DFT results

- AlAsGaN (P3m1, No. 156), neutral vacant Ga site (VGa), 36-atom cell: PBEsol electronic density of states near the Fermi level (within about 0.4 eV) 0.122 states/eV per atom